## 4H-SiC, complex of an Al-on-Si substitution and a B-on-C substitution, 4H polytype, charge -1, spin 1/2, on the hexagonal site of Si and the quasi-cubic site of C, about Cs symmetry, nucleus: C with 4 Si at 1.87 to 1.91 Å, 2.98 Å from the atom with the most spin, mean of 2 alike
DD-PBE0 on HSE06 geometries results
A<sub>iso</sub>(¹³C): 15.5 MHz
dipolar part of the ¹³C hyperfine interaction, (A∥ − A<sub>iso</sub>)/2: 5.65 MHz
atomic spin population (Voronoi partitioning): 0.052 electrons

## diamond (C), complex of an As substitutional and a N substitutional, charge +1, spin 1/2, about Cs symmetry, nucleus: C with 4 C at 1.49 to 1.55 Å, 1.49 Å from the atom with the most spin
DFT-HSE06 results
A<sub>iso</sub>(¹³C): -17.3 MHz
dipolar part of the ¹³C hyperfine interaction, (A∥ − A<sub>iso</sub>)/2: 0.73 MHz
atomic spin population (Voronoi partitioning): -0.007 electrons
s-orbital spin population in the atom's PAW sphere: -0.003 electrons
integrated p spin density inside the atomic PAW sphere: -0.016 electrons